FeIr₂Co [Pmmn, no. 59], -1% biaxial strain parallel to (001) by DFT (PBEsol) -> longest distance from Fe to its first shell of neighbours 2.648 Å, strain normal to the (001) plane 0.772 %
C₄H₁₆Cl₄FeN₂ [P2₁/c, no. 14], P = 1 GPa by r2SCAN+D3(BJ) -> longest distance from Fe to its first shell of neighbours 2.312 Å, change in volume -7.285 %
marcasite iron disulfide by r2SCAN meta-GGA -> longest distance from Fe to its first shell of neighbours 2.248 Å
Fe₅Co₂ [C2/m, no. 12], ε_[010] = +1.5%, uniaxial by DFT (PBEsol) -> longest distance from Fe to its first shell of neighbours 2.440 Å, mean transverse strain -0.511 %
YMnFeSi₂ [F222, no. 22] by DFT (PBEsol) -> longest distance from Fe to its first shell of neighbours 2.296 Å
Fe₂Pd₂Ni₃ [C2/m, no. 12], +0.8% biaxial strain parallel to (001) by DFT (PBEsol) -> longest distance from Fe to its first shell of neighbours 2.684 Å, strain normal to the (001) plane -0.832 %
CaEuFe₄Si₄ [Cmmm, no. 65] by DFT (PBEsol) -> longest distance from Fe to its first shell of neighbours 2.259 Å
Fe₄Co₄PtNi [Amm2, no. 38], ε_[001] = -3%, uniaxial by DFT (PBEsol) -> longest distance from Fe to its first shell of neighbours 2.553 Å, mean transverse strain 1.133 %